Calculated properties

[transition-state theory with Eckart tunneling on ωB97M-V//ωB97X-D3(BJ)] the gas-phase reaction WF6 + C6H5OH → W(OC6H5)F5 + HF, second reactant: a molecular model of a phenolic hydroxyl; surface modeled: an oxidised carbon mask, or a resist (remark: not checked against measurements): log₁₀ of the second-order rate constant (cm³ molecule⁻¹ s⁻¹) in the infinite-pressure limit at 100 °C = -24.9, log₁₀ of the second-order rate constant (cm³ molecule⁻¹ s⁻¹) in the infinite-pressure limit at 200 °C = -22.9, log₁₀ of the second-order rate constant (cm³ molecule⁻¹ s⁻¹) in the infinite-pressure limit at 300 °C = -21.5, log₁₀ of the second-order rate constant (cm³ molecule⁻¹ s⁻¹) in the infinite-pressure limit at 400 °C = -20.6
[transition-state theory on r²SCAN+rVV10] Ni/AlN(10-10) (single adatom, bare surface) (remark: this method missed its lab check on barriers; assumes that the spin changes freely along the path; functionals disagree on its spin): single-path hopping rate in the second most favourable direction at 25 °C = 1.2e-12 s⁻¹, single-path hopping rate in the second most favourable direction at 100 °C = 1.2e-07 s⁻¹, single-path hopping rate in the second most favourable direction at 250 °C = 0.062 s⁻¹, single-path hopping rate in the second most favourable direction at 400 °C = 90 s⁻¹
[LAK on r²SCAN geometries] F-43m InAs containing 5.6×10²⁰ cm⁻³ of Si_In defects (3.12% of In sites), periodic array of neutral dopants, at the undoped r2SCAN+rVV10 lattice, no spin-orbit coupling (remark: the same calculation in HSE06 missed its lab check; the Fermi level is uncertain; the sampled k-points may miss some valleys): Fermi energy measured from the top of the valence band = 1.692 eV, increase in the optical gap ΔEg,opt = 1.211 eV
[optB88-vdW//r²SCAN+rVV10] clean (0001) facet of Co, full inhibitor layer of acetylacetone (enol) (bound by Hacac → C5H7O2* + ½ H2), 1.47 nm² cell, 2.7 molecules per nm² (remark: r2SCAN+rVV10 missed its lab check on layers' densities and losses): mean ΔE_rxn per molecule = -1.05 eV, ΔE for re-adding the most weakly bound molecule to the layer = -0.79 eV
[RPBE] Σ21 (111) twist grain boundary in fcc Al (remark: not checked against measurements): ideal work of separation = 1.25 J m-2
[BEEF-vdW on rescaled rev-vdW-DF2 geometries] diffusion of subsurface H toward the Mo(110) surface, 1.8 H atoms/nm², from its most stable site up to 2.15 Å deep to that on the surface: overall activation energy (no ZPE) = 0.02 eV
[B2GP-PLYP-D3(BJ)//ωB97X-D3(BJ)] gas-phase dissociative ionization e⁻ + MgCp(SH) → Mg(SH) + Cp⁺ + 2 e⁻ (remark: not checked against measurements): Eth (thermochemical, 0 K) = 11.76 eV
[r²SCAN+rVV10] (2×2)-O/Ru(0001) (0.25 ML, hcp hollow), Si atom (bonded to N and 3 C) of intact adsorbed SiMe3(NMe2), coverage 0.99 per nm²: bond distance R(Si–N) = 1.79 Å, shortest Si–C bond = 1.86 Å, distance from Si to its farthest bonded C neighbor = 1.87 Å, z coordinate relative to the highest non-hydrogen atom of the slab without adsorbate = 2.6 Å
[DFT-HSE06] gallium nitride (GaN), defect pair of interstitial N and substitutional Al on the Ga site, charge +2, spin 1/2, about C1 symmetry, nucleus: Ga with 4 N at 1.94 to 1.96 Å, 3.95 Å from the atom with the most spin (remark: the isotropic part lacks core polarization): ⁶⁹Ga principal hyperfine coupling constant (smallest in magnitude) = -6.82 MHz, ⁶⁹Ga principal hyperfine coupling constant (second largest in magnitude) = -8.10 MHz, ⁶⁹Ga A-tensor eigenvalue of largest magnitude = -8.45 MHz
[transition-state theory on r²SCAN+rVV10] methyl-functionalized amorphous SiO2 (model of SiOCH) with 2.8 Si-CH3/nm² and 1.4 OH/nm², reaction Ru(dmbd)(CO)3 → Ru(dmbd)(CO)2* + CO (Ru(dmbd)(CO)3 = tricarbonyl(2,3-dimethylbutadiene)ruthenium) at a full inhibitor layer of bis(dimethylamino)dimethylsilane (bound by SiMe2(NMe2)2 + H* → SiC4H12N* + C2H7N; 0.7 per nm²), 1.45 nm² cell, gas at 10 Pa (remark: not checked against measurements; from a constrained structure, not a true saddle; one patch of a glass that a learned potential made; the constraint may raise the top; the slab may have a lower form; the true top may be higher; with estimated vibrations): log10 of the pre-exponential factor for the reaction from the adsorbed state in s⁻¹ at 250 °C = 13.0, log10 of the forward rate constant from the adsorbed state (s⁻¹) at 250 °C = -14.5
[r²SCAN+rVV10] hydrogenated amorphous silicon nitride (a-SiN:H, 20 at.% H, Si44N62H26 supercell), reaction Si-N + CH3OH → Si-OCH3 + H-N of one molecule with one Si-N bond, at one 1.76 Å bond picked as typical, with the attacked Si bonded to 4 N, and the leaving N to 3 Si at angles of 120° and 122° to the bond, in the product (remark: the glass is a bond-switching model; the attacked bond doesn't fully break): leaving-group distance d(Si–N_lg) at the attacked Si = 1.92 Å, internuclear distance r between the attacked silicon and the oxygen of the attacking molecule = 1.76 Å, distance of the transferred hydrogen atom from the molecule's oxygen atom = 3.31 Å, N···H distance (leaving atom to transferred atom) = 1.02 Å
[DFT-HSE06] silicon (Si), Ta interstitial defect, charge +1, spin 1, about C3v symmetry, nucleus: Si with 4 Si at 2.34 to 2.46 Å and 1 Ta at 2.81 Å, 2.81 Å from the atom with the most spin, mean of 3 alike (remark: the ground state is unsure; sensitive to the k-mesh): N↑ − N↓ in the atom's Voronoi cell = 0.060 electrons, p contribution to the site's PAW-sphere spin magnetisation = 0.011 electrons, d contribution to the site's PAW-sphere spin magnetisation = 0.002 electrons
[HSE06 on r²SCAN+rVV10 geometries] unsupported monoclinic θ-Al2O3(001) film (C2/m, 7 cation layers), indexed on a 11.8 × 2.9 × 5.6 Å cell, bare (remark: not checked against measurements; the k-mesh can miss a band edge): ionisation potential referenced to the higher of the two faces' vacuum levels = 9.46 eV, ionization potential (IP) at the face with the lower vacuum level = 7.65 eV, electron affinity χ on the side with the higher vacuum level = 4.75 eV, electron affinity relative to the lower of the film's two vacuum levels = 2.95 eV, calculated energy gap (counting any surface states) = 4.71 eV
[DFT-HSE06] cuprous oxide (Cu2O) (space group No. 224), substitutional W on the Cu site, with the pure elements as reservoirs (remark: a hybrid suits this metal reservoir poorly; not checked against measurements): formation energy (EF = Eg/2) = 3.07 eV, favored charge state for the Fermi level at the gap center = 1 e, formation energy at the VBM for charge state +2 = 1.94 eV, formation energy at the VBM for charge state +1 = 2.05 eV, formation energy at the VBM for charge state 0 = 3.08 eV, formation energy at the VBM for charge state -1 = 4.44 eV
[CCSD(T)//ωB97X-D3(BJ)] gas-phase dissociative electron attachment e⁻ + TiCl(OEt) → TiCl + OEt⁻ (remark: not checked against measurements): Eth (thermochemical, 0 K) = 3.47 eV
[ωB97M-V//ωB97X-D3(BJ)] ligand-exchange pathway from CuCl + Al(C2H5)3 to Cu(C2H5) + Al(C2H5)2Cl in the gas phase (remark: not checked against measurements): ΔHTS (298 K, singlet, step 2 of 2, vs. separated reactants) = -129.7 kJ/mol